MACE-MPA-0 (machine-learned potential) predicts that neutral antisite Sb on the In sublattice (Sb(In)) (site 2 of 3) in monoclinic In3Al3As5Sb (Cm) (36-atom cell, from the pure elements) has a formation energy of 1.13 eV.